Calculated properties

| Crystal | Space group | Functional | Remark | Result |
|---|---|---|---|---|
| La2Cu(SeO3)4 | P21/c, #14 | HSE | - | calculated smallest direct gap 4.16 eV |
| Pr5Si2O8(SeO3)3F | P-1 | HSE | 4f levels left out | calculated smallest direct gap 5.65 eV |
| MgNbIrZn | F-43m, #216 | HSE | - | calculated smallest direct gap 1.64 eV; calculated band-gap energy (incl. SOC) 1.24 eV; calculated lowest direct bandgap including spin-orbit interaction 1.54 eV |
| Tl3DyY2Se6 | C2/m | HSE | 4f levels left out | calculated smallest direct gap 2.25 eV; calculated band-gap energy (incl. SOC) 1.67 eV; calculated lowest direct bandgap including spin-orbit interaction 2.01 eV |